compound; space group; case; method; remark; result
the gas-phase silylation HfF4 + Si2H6 → Hf(SiH3)F3 + SiH3F; -; -; PBE0-D3(BJ)//ωB97X-D3(BJ); not checked against measurements; ΔH‡ (298 K, singlet path, vs. separated reactants) 132.0 kJ mol⁻¹
SiH2(NHtBu)2 adsorbed on dried amorphous SiO2, with strained, exposed Si and 1.4 free OH per nm²; -; undissociated, 0.69 molecules/nm²; ωB97M-V//r2SCAN+rVV10; "the same calculation in r2SCAN+rVV10 missed its lab check; one small patch, and a learned potential made the glass; the surface is metastable, as it has a lower form"; E_ads (negative for stable adsorption) -1.98 eV
amorphous In-Ga-Zn-O (In:Ga:Zn = 1:3:2); -; "O atom (bonded to 1 In and 2 Ga; 2.45 Å from the defect) at an O vacancy holding one H (charge -1; as H on metal; the missing O was bonded to 2 In and 1 Ga; nearest metals Ga at 1.8 Å, In at 1.8 Å, In at 2.0 Å, Ga at 3.2 Å and Ga at 3.2 Å)"; r2SCAN meta-GGA; "such values missed their lab check; a learned potential made the glass; it may ionize in a larger cell; metals trap two of the electrons, and in HSE06 such forms are almost never as stable as charge +1"; "¹⁷O quadrupolar coupling constant C_Q 5.67 MHz; quadrupolar asymmetry parameter η_Q 0.48"
rutile TiO2; -; (001) film strained 25% of the way to the lattice of IrO2, space group P42/mnm, the ideal rutile cell's axes a ≤ b, single domain at 0 K and fixed strain; DFT (PBEsol); "the same calculation in r2SCAN+rVV10 missed its lab check; undoped rutile TiO2 comes out much too soft"; "large-signal out-of-plane permittivity over ±1 MV/cm 377; out-of-plane induced polarization at 1 MV/cm 33.26 μC cm⁻²; energy-storage density W at 1 MV/cm normal to the film 12.04 J/cm³"
bare zinc-blende ZnS(110); -; "surface Zn atom (bonded to 4 S; 2.0 Å below the surface's top heavy atom; one of 6 alike)"; HSE06 ΔSCF on r2SCAN+rVV10 geometries; "its lab check passed, but had no case like this; its calibration, in a metal, may not carry over"; Zn 2p3/2 photoelectron peak position on a vacuum-referenced binding-energy scale calibrated with one experimental line 1027.33 eV
polar orthorhombic (Pca21) HfO2 with Nd on 12.5% of the cation sites and compensating vacancies on 3.12% of the O sites; -; stress-free, one quasi-random Hf28Nd4O62 cell; DFT-LDA; "not checked against measurements; the polar phase is strongly distorted"; ε_∞ (mean) 5.07
titanium aluminide; #123; antisite disorder, chemical long-range order 0.00 on a scale from 0 for random to 1 for ordered; r2SCAN on PBEsol geometries; -; "DOS at E_F 0.83 states/(eV atom); excess energy per atom over the defect-free crystal 0.188 eV per atom"
otherwise clean Si(001)-2×1, strained by +3.0% in its plane; -; "reaction GeH3* → GeH2* + H* (decomposition of an adsorbed fragment; the group's H moves to a surface Si atom that is two bonds from its site, and its Ge atom bonds to a surface Si atom that is bonded to its site) at the two atoms of one dimer (Si-GeH3 and Si-H), 2.51 nm² cell"; RPBE//r2SCAN+rVV10; "not checked against measurements; a bare dimer is flat rather than buckled in some state; on this stretched face a flat dimer may be lower; the path was followed in a higher electronic state"; reaction energy 0.16 eV
carbon-doped Hf0.5Zr0.5O2 in the polar Pca2_1 phase, C on 3.12% of cation sites; -; stress-free, single Zr16Hf15CO64 special quasirandom structure, collective polarization reversal through the Pbcm intermediate with oxygen crossing the cation planes; r2SCAN+rVV10; "this method missed its lab check; real films switch at far lower fields"; "forward intrinsic coercive field (maximum-slope estimate from the switching path) 21.5 MV/cm; intrinsic E_c from the steepest slope of the path (backward) 32.6 MV/cm"
gas-phase reaction HfCpCl3 + Si(OCH3)(OSiH3)3 → Hf(CH3O)Cl3 + Si(OSiH3)3(cyclo[CHCHCHCHCH]); -; "second reactant: a molecular model of a methoxy group; surface modeled: silica"; ωB97X-D3(BJ); another of the model's groups binds in the highest saddle, which may lie too low; "singlet TS entropy relative to isolated reactants (T = 298 K, p = 1 bar) -265.4 J/(mol K); ΔZPVE from the separated reactants to the singlet TS 5.1 kJ mol⁻¹"
aqueous conversion of [TiCl(OH)4]⁻ (trigonal bipyramidal, singlet) to [TiOCl(OH)2(H2O)2]⁻ (octahedral, singlet); -; mass-balanced with liquid-phase water; PBE0-D3(BJ)/SMD//B3LYP-D4 with no outer waters; not checked against measurements; standard Gibbs energy change at 25 °C 27.2 kJ mol⁻¹
a-InGaO (In:Ga = 2:1); -; "O atom (bonded to 2 In and 1 Ga; 2.92 Å from the defect) at an O vacancy (charge 0; the missing O was bonded to 2 In and 1 Ga; nearest metals In at 1.7 Å, In at 1.7 Å, Ga at 2.6 Å, Ga at 3.1 Å and Ga at 3.3 Å)"; r2SCAN meta-GGA; "such values missed their lab check; a learned potential made the glass; it may ionize in a larger cell"; "¹⁷O quadrupolar coupling constant C_Q 5.20 MHz; quadrupolar asymmetry parameter η_Q 0.21"